DFT results

* Ca$_2$RhPd$_3$Ge$_4$ [P-4m2, No. 115]: PBEsol ΔH$_f$ -0.74 eV atom⁻¹
* Fe$_2$CuCo$_2$Pt$_4$ [C2/m, No. 12]: PBEsol ΔH$_f$ -0.10 eV atom⁻¹
* K2O6IBr [R3m]: SevenNet-0 (machine-learned potential) ΔH$_f$ -0.87 eV atom⁻¹
* Y$_2$PdGe$_2$ [P4/mbm, No. 127]: r2SCAN+SOC ΔH$_f$ -0.97 eV atom⁻¹
* Bi$_5$Sb$_7$ [Cm, No. 8]: PBEsol+D3(BJ) (remark: doubtful: it includes the strain energy of another functional's geometry) ΔH$_f$ 0.07 eV atom⁻¹
* Ni5SiSe2 [I4/mmm], sheet, 1 layer: r2SCAN+D3(BJ) ΔH$_f$ -0.36 eV atom⁻¹
* niobium digermanide [P6$_4$22, No. 181]: PBEsol ΔH$_f$ -0.45 eV atom⁻¹ [lab value: formation enthalpy = -87.1 kJ/mol, or -0.301 eV/atom (hexagonal, 298 K, derived from disproportionation temperature and thermodynamic data)]
* BaSrCdAs2 [Cmc21]: r²SCAN ΔH$_f$ -1.19 eV atom⁻¹
* TaWNb$_2$Co$_6$Al$_6$ [I4mm, No. 107]: PBEsol ΔH$_f$ -0.20 eV atom⁻¹
* V$_5$Cr$_4$ [I4/mmm, No. 139]: HSE06 (remark: doubtful: it includes the strain energy of another functional's geometry) ΔH$_f$ 0.36 eV atom⁻¹
* Sn3P2Se6 [P-3]: r²SCAN ΔH$_f$ -0.20 eV atom⁻¹
* Zr$_4$MoW$_3$Si$_4$ [C2/m, No. 12]: r²SCAN ΔH$_f$ -0.63 eV atom⁻¹